Calculated properties

Formula; Symmetry; Case; Method; Remark; Result
a Si vacancy near the interface of SiO2 on Si0.75Ge0.25(001) strained to Si; -; 3.5 Å into the Si0.75Ge0.25 from interface 1, at a site bonded to 1 Ge + 3 Si; HSE06; "one site in one model; this method missed its lab check"; isotropic HFCC (29Si) of the atom with the largest spin population, charge state -1 -479.8 MHz
dissociation of adsorbed CH3CH2OH into adsorbed CH2CH2OH and H on CO-precovered Mo(110) (10.7 CO per nm²); -; supercell area of 1.12 nm²; RPBE//rev-vdW-DF2; "the barrier may be too high, as the path starts above the reactants' lowest state; the reactant is unbound in this method, so this means little"; energy barrier for the surface reaction from the adsorbed initial state 1.86 eV
[Fe(C2H3O2)3(H2O)3]⁰(aq); -; "octahedral, sextet, ligand bound by 3 carboxyl O; ligand, in any protonation state: acetate"; ωB97M-V/SMD//B3LYP-D4 with no outer waters; -; "min. WBI, Fe–O(ligand carboxyl) 0.32; largest Wiberg index of the Fe–O bonds to carboxyl donor atoms 0.34; Fe–O_w Wiberg bond index (min) 0.21; maximum Fe–OH₂ Wiberg bond index 0.23"
fluorinated monoclinic HfO2(001), with 7.6 bridging F per nm², then modified (O replaced by 2 F: 0.9 per nm²); -; recoil ejection of HfF3 from the surface, kick along the outward normal to the group HfF3 as a whole with ligands that it shared with its neighbours, which has 4 Hf-O and 3 F-Hf bonds to the surface and whose Hf lies 2.30 Å below the highest atom, 1.06 nm² cell at 0 K; r2SCAN; -; average Bader charge on the bonded O neighbours prior to recoil -1.31 e
2H-CdS (P6₃mc) with I substituting for 1.39% of the S, 2.8×10²⁰ cm⁻³; -; regular array of uncharged dopant atoms, r2SCAN+rVV10-optimized cell of the undoped host, spin-orbit effects omitted; r2SCAN; not checked against measurements; "doping-induced shift of the lowest sublevel of the split valence band edge -0.238 eV; spectral weight w of the lowest-lying state split from the VB edge 7 %; valence band edge shift due to doping (second split component from the bottom) 0.005 eV; spectral weight carried by the second-lowest component of the split valence band maximum 91 %"
GaN(10-10), with one OH on each top Ga and one H on each top N, after replacing 2.0 OH per nm² by Cl; -; 0.99 nm² cell; r2SCAN+rVV10; -; number of back bonds broken in the simulation cell 0
AlTa2C; P63/mmc, #194; vacancy-assisted Sc migration, Sc substituting for Al together with an Al vacancy as the initial state, whose lowest-energy solute-vacancy complex places Sc on an Ta site; PBEsol on r2SCAN geometries; "not checked against measurements; the host rearranges differently round the pair and the lone vacancy"; solute–vacancy binding energy (positive = attractive) -0.02 eV
the aqueous cleavage of the Si-N bond of Si(NHSiH3)2(NH2)-NH2 (a cluster model of silicon nitride) by two HF; -; 3 further explicit waters, etchant at 1 mol/L, its parts already together, associative path; ωB97M-V/SMD//B3LYP-D4; this method missed its lab check; "Gibbs free energy of the reactant complex relative to the separated reactants at 25 °C -12.8 kJ/mol; first transition-state free energy with respect to infinitely separated reactants (silicon–fluorine bond formation and hydrogen transfer, 25 °C) 5.2 kJ/mol; Gibbs free energy of the first intermediate (adduct) relative to the separated reactants at 25 °C -42.4 kJ/mol; G_rel of the 2nd TS (2 H transfers, T = 25 °C, zero at isolated reactants) -41.0 kJ/mol; Gibbs free energy change from the separated reactants to the second intermediate, an adduct, at 25 °C -74.3 kJ/mol; Gibbs free energy of TS3 (Si-N bond cleavage) relative to the separated reactants at 25 °C -40.0 kJ/mol"
ZnTe; F-43m, #216; Mo substitutional on Zn; DD-RSH-CAM; "spin-orbit coupling matters here, and is left out; less sure for a partly filled d or f shell; a charge may not be stable"; "E(+2/+1) - E_VBM 0.29 eV; E_CBM - E(+2/+1) 2.52 eV; E(−1/−2) - E_VBM 2.65 eV; E_CBM - E(−1/−2) 0.15 eV"
PtSi; Pnma, #62; Cl interstitial, displacing one Pt atom from its lattice site; r2SCAN; "not checked against measurements; the crystal distorts easily, so it may depend on the cell; may depend on the cell's size"; "formation energy above that of the most favorable Cl site, at the Pt-rich extreme where the formation energy of a native defect falls to zero 2.76 eV; formation energy above that of the most favorable Cl site, at the Si-rich extreme where the formation energy of a native defect falls to zero 2.36 eV; formation energy relative to the most stable Cl site, at the midpoint of the chemical potential range 2.48 eV"
a-In–Ga–Zn–O with cation ratio In:Ga:Zn = 3:2:1; -; "Zn atom (neighbours O at 1.92, 2.00, 2.01 and 2.05 Å; nearest metal Ga at 2.99 Å; 2.05 Å from the defect) at an O vacancy with one H 3.4 Å away (charge 0; as H on metal; the missing O was bonded to 1 Ga and 3 Zn; the metals nearest to the vacant site are Zn at 1.7 Å, Ga at 1.8 Å, Zn at 2.0 Å, In at 3.2 Å and Ga at 3.5 Å)"; r2SCAN; "a learned potential made the glass; this form is never the stable one in HSE06"; "s-projected atomic spin population (PAW sphere) -0.002 electrons; p contribution to the atom's net spin in its projector augmented-wave (PAW) sphere -0.001 electrons; d spin density integrated over the atom's PAW sphere 0.006 electrons"
attack of aqueous F⁻, accompanied by NH4⁺, that breaks the Si–Si bond of the Si cluster model SiH2(OH)-SiH3; -; 1 M pre-complexed etchant, +3 explicit H2O, associative route, alternative to the lowest route found; PBE0-D3(BJ)/SMD//B3LYP-D4; this method missed its lab check; Gibbs free energy of activation ΔG‡ at 25 °C for the greatest climb from the reactants or any previously reached minimum 67.1 kJ/mol
thermal ALD of cobalt films on the Co(0001) substrate by sequential exposures to [Co(acac)2] and N2O; -; doses: 10 Pa for 2 s then 100 Pa for 10 s, with 5 s purges, acac: acetylacetonate; a mean-field microkinetic model on rev-vdW-DF2 (worse than guessing on published processes); "this model missed its lab check; may miss an oxide, with no Hubbard U; the model has no sink for the precursor's carbon, so any that stays limits growth; saturation is unsure, as dense layers rebuild the surface; no growth of Co, with solid C favoured; that may be false, as this functional puts deposition too far uphill"; "net Co growth per cycle at 100 °C 0.00 atoms/nm²; net Co growth per cycle at 200 °C 0.00 atoms/nm²"
NiSi2; Fm-3m, #225; Pd substitutional on Ni, Δμ_i ≤ 0 and vacancy E_f ≥ 0 as the only bounds on the rich limits, no limits from other compounds; PBEsol on r2SCAN geometries; not checked against measurements; "solution energy of Pd under Ni-rich conditions, relative to bulk Pd 0.72 eV; solution energy of Pd under Si-rich conditions, relative to bulk Pd -0.63 eV"
gaseous LuH3; -; name: lutetium trihydride; binary-encounter-Bethe (BEB) theory on G0W0 levels//ωB97X-D3(BJ); not checked against measurements; "rate coefficient for ionization by electron impact (Maxwell–Boltzmann distribution, k_BT_e = 2 eV) 3.5e-16 m³/s; rate coefficient for ionization by electron impact (Maxwell–Boltzmann distribution, k_BT_e = 3 eV) 2.5e-15 m³/s; rate coefficient for ionization by electron impact (Maxwell–Boltzmann distribution, k_BT_e = 5 eV) 1.3e-14 m³/s; rate coefficient for ionization by electron impact (Maxwell–Boltzmann distribution, k_BT_e = 10 eV) 5.7e-14 m³/s"
the reaction CH3CH(CH3)OH* → CH3C(CH3)OH* + H* on Ru(0001) precovered with 9.8 CO per nm²; -; 1.02 nm² cell; optB88-vdW//rev-vdW-DF2; "the same calculation in rev-vdW-DF2 missed its lab check on clean surfaces' barriers; the barrier may be too high, as the path starts above the reactants' lowest state; the barrier may be too low, as DFT didn't follow the whole path; any barrier to entering the layer is left out"; transition-state level on the energy profile, with the gas-phase reactant as zero 0.02 eV
4H-SiC; P63mc; Si on C's site next to interstitial O, 4H polytype, charge +1, spin 1/2, on the quasi-cubic site of C, about C1 symmetry, nucleus: Si with 1 O at 1.65 Å and 3 C at 1.85 to 1.86 Å, 2.79 Å from the atom with the most spin; r2SCAN on HSE06 geometries; this charge is never the stable one; N↑ − N↓ in the atom's Voronoi cell 0.022 electrons
first transition state in the aqueous cleavage of the Si-O bond of Si(OH)3-OH by F⁻; -; "1 further explicit water, etchant at 1 mol/L, associative path; at this point: Si-F forms"; B3LYP-D4/C-PCM; -; "distance between the central Si and the leaving O 1.670 angstrom; imag. freq. (abs. value) 176 cm^-1; r(Si–F, forming) 2.259 angstrom; forming bond–leaving group bond angle 177 °"
wurtzite ZnO; -; Pb substitutional on Zn, total magnetic moment 0 μB for q = +2 and 1 μB for q = +1; HISS; such values missed their lab check; "relaxation energy in charge state +2, from the equilibrium geometry of charge state +1 1.06 eV; Huang–Rhys factor S for relaxation in charge state +2 from the geometry of charge state +1 19; effective phonon energy at charge +2, +2/+1 configuration coordinate 54 meV; relaxation energy in charge state +1, from the equilibrium geometry of charge state +2 0.99 eV; Huang–Rhys factor S for relaxation in charge state +1 from the geometry of charge state +2 20; effective phonon energy at charge +1, +2/+1 configuration coordinate 47 meV"
GaAlAs2 in the P-4m2 structure with 3.12% substitution of Al by Zn (3.4×10²⁰ cm⁻³); -; atomically ordered alloy, neutral dopants on a regular lattice, r2SCAN cell of the dopant-free crystal, SOC off; TASK on r2SCAN geometries; the same calculation in HSE06 missed its lab check; "rigid-band c-axis hole optical mass of the dopant-free host at the same carrier concentration 0.460 m₀; m_opt,⊥c of the pristine host under rigid-band hole doping to the same carrier concentration 0.466 m₀"
amorphous Ga-Zn oxide (Ga:Zn = 2:1); -; "O atom (bonded to 3 Ga; 2.71 Å from the defect) at an O vacancy (charge 0; the missing O was bonded to 2 Ga and 1 Zn; nearest metals Ga at 1.4 Å, Ga at 1.7 Å, Zn at 2.3 Å, Ga at 3.1 Å and Ga at 3.1 Å)"; r2SCAN; "such values missed their lab check; a learned potential made the glass"; "C_Q(¹⁷O) 4.66 MHz; quadrupole asymmetry parameter η 0.35"
BBr3·py(g) → BBr2·py(g) + Br(g); -; py: pyridine; CCSD(T)//ωB97X-D3(BJ); not checked against measurements; BDE at 0 K 3.02 eV
monoclinic ZrO2; -; pair made of a Cl substitutional on O and a Si substitutional on Zr, charge +1, on the O site with 3 Zr at 2.05 to 2.16 Å, atom: O with 1 Si at 1.71 Å and 3 Zr at 2.14 to 2.32 Å, 1.7 Å from the defect; r2SCAN ΔSCF; such values missed their lab check; "O 1s binding energy shift with respect to the corresponding site in the pristine bulk 1.05 eV; ΔE_B(O 1s) relative to the perfect-crystal O site average 1.28 eV; initial-state term of ΔE_B(O 1s) (defective minus perfect crystal, same site) 0.59 eV; final-state contribution to the O 1s core-level shift relative to the same site in the perfect crystal 0.46 eV"
a-In–Ga–Zn–O with cation ratio In:Ga:Zn = 1:3:2; -; O atom (neighbours Ga at 1.85 Å (which has 4 O), Zn at 1.90 Å (4 O), Zn at 1.91 Å (4 O)), defect-free, melt-quenched sample 6; HSE06 ΔSCF on r2SCAN geometries; "not checked against measurements; a learned potential made the glass"; ΔBE(O 1s) relative to the O mean in the defect-free film 0.26 eV